Simulation summary

Crystal	Symmetry	System	Method	Remark	Result
W (tungsten)	Im3̄m, No. 229	surface step with line direction [1̄11] on the (211) plane, unreconstructed, one layer high, from the vicinal (523) surface with terraces 11.2 Å wide	RPBE on rescaled PBEsol geometries	the same calculation in r2SCAN+rVV10 missed its lab check; not converged with the slab's thickness or the k-mesh	energy to form one repeat length of step edge 169 meV; ledge energy per unit length 61.0 meV/Å
TiN (titanium nitride)	Fm3̄m, No. 225	close-packed B-type step (triangular microfacet) on the Ti-terminated (111) surface, unreconstructed, one layer high, from the vicinal (331) surface with terraces 6.0 Å wide, lowest-energy edge termination in PBEsol at midway chemical potentials, whose least coordinated atom is Ti with 3 neighbours, with 0.67 more N atoms per period than the crystal and its terraces would have	LDA on rescaled PBEsol geometries	the same calculation in r2SCAN+rVV10 missed its lab check; the unreconstructed terrace may be unstable against steps	step energy per repeat unit at the midpoint of the pure-element chemical potential limits -490 meV; step formation energy β per unit length (chemical potentials halfway between the elemental limits) -165.8 meV/Å; formation energy per step period at the chemical potential of elemental titanium 962 meV; formation energy per step period at the chemical potential of elemental nitrogen -1942 meV
Co	Fm-3m	B step (close-packed, with a triangular microfacet) on the (111) surface, unreconstructed, one layer high, from the vicinal (331) surface with terraces 5.0 Å wide	RPBE on rescaled PBEsol geometries	the same calculation in r2SCAN+rVV10 missed its lab check	energy to form one repeat length of step edge 375 meV; ledge energy per unit length 149.1 meV/Å